{"compound": "TaGeSb", "space_group": "P4/nmm", "method": "r2SCAN meta-GGA", "volume [Å³/atom]": 19.1}
{"compound": "RuPd2Pt6", "space_group": "Immm", "method": "r2SCAN meta-GGA", "remark": "doubtful: the cells may be in different spin or electronic states, so their differences needn't come from the stated change", "volume [Å³/atom]": 15.0}
{"compound": "Ca2Cu2Ga", "space_group": "C2/c, monoclinic", "method": "r2SCAN meta-GGA", "volume [Å³/atom]": 20.4}
{"compound": "NbW3Co3NiGe4", "space_group": "Pm", "method": "r2SCAN+rVV10", "volume [Å³/atom]": 13.3}
{"compound": "SrAuP", "space_group": "I4_1md, tetragonal", "method": "MACE-MPA-0 (machine-learned potential)", "volume [Å³/atom]": 23.6}
{"compound": "Pd3Te2", "space_group": "R32", "method": "r2SCAN meta-GGA", "volume [Å³/atom]": 21.5}
{"compound": "Hf3Zr5Au8In4", "space_group": "Amm2", "method": "r2SCAN+rVV10", "volume [Å³/atom]": 19.9}
{"compound": "Au2GeSb", "space_group": "R-3m, rhombohedral", "method": "DFT (PBEsol)", "volume [Å³/atom]": 20.6}
{"compound": "Sc3Se2S2", "space_group": "P-1", "method": "MACE-MPA-0 (machine-learned potential)", "volume [Å³/atom]": 21.3}
{"compound": "LiYS2", "space_group": "I4_1/amd, tetragonal", "method": "HSE06 hybrid DFT", "volume [Å³/atom]": 20.5}
{"compound": "AcOH", "space_group": "R-3m, rhombohedral", "method": "MACE-MPA-0 (machine-learned potential)", "volume [Å³/atom]": 18.2}
{"compound": "CaAgCuSi2", "space_group": "I-4m2, tetragonal", "method": "r2SCAN+rVV10+SOC", "volume [Å³/atom]": 17.4}